Simulation summary

- H_i in a-In-Si-O (In:Si = 14:1), 152-atom supercell, sample 1: DD-PBE0 + transition-state theory with r2SCAN prefactors (remark: a learned potential made the glass; the activation energy is too high, to judge by measurements on In-Ga-Zn oxides) activation energy of the defect diffusion coefficient, charge +1, 100–400 °C 1.25 eV, log10 of the Arrhenius prefactor of the diffusivity in cm²/s for charge +1 between 100 and 400 °C -1.5
- interstitial H in amorphous In-Ga-Zn oxide (In:Ga:Zn = 3:1:1), 168-atom sample no. 5: r2SCAN + transition-state theory (remark: a learned potential made the glass; the activation energy is too high, to judge by measurements) activation energy of the defect diffusion coefficient, charge +1, 100–400 °C 1.06 eV, log10 of the Arrhenius prefactor of the diffusivity in cm²/s for charge +1 between 100 and 400 °C -1.6
- interstitial H in amorphous In-Ga-Sn-Zn oxide (In:Ga:Sn:Zn = 2:1:1:2), 145-atom supercell, sample 3: HISS + transition-state theory with r2SCAN prefactors (remark: a learned potential made the glass; the activation energy is too high, to judge by measurements on In-Ga-Zn oxides) activation energy of the defect diffusion coefficient, charge +1, 100–400 °C 1.06 eV, log10 of the Arrhenius prefactor of the diffusivity in cm²/s for charge +1 between 100 and 400 °C -1.6
- interstitial H in amorphous In-Ga-Sn oxide (In:Ga:Sn = 4:1:1), 155-atom sample no. 2: DD-PBE0 + transition-state theory with r2SCAN prefactors (remark: a learned potential made the glass; the activation energy is too high, to judge by measurements on In-Ga-Zn oxides) activation energy of the defect diffusion coefficient, charge +1, 100–400 °C 1.13 eV, log10 of the Arrhenius prefactor of the diffusivity in cm²/s for charge +1 between 100 and 400 °C -2.1